Simulation summary

| crystal | case | theory | remark | κ_L at 200 K [W m⁻¹ K⁻¹] | κ_L at 400 K [W m⁻¹ K⁻¹] | κ_L at 600 K [W m⁻¹ K⁻¹] |
|---|---|---|---|---|---|---|
| 4H-SiC | Re_C defect, 4H structure, rhenium relaxes away from the quasi-cubic carbon site, net charge +3, 1 × 10^20 defects/cm^3, ignoring scattering by free carriers, mean over all directions | PBEsol (partly with r2SCAN force constants) + T-matrix and Boltzmann transport | the same calculation in r2SCAN missed its lab check on dopants that give free carriers; the defect's scattering is probably a little low; from a small supercell, whose images affect the defect strongly | 125 | 73.8 | 56.6 |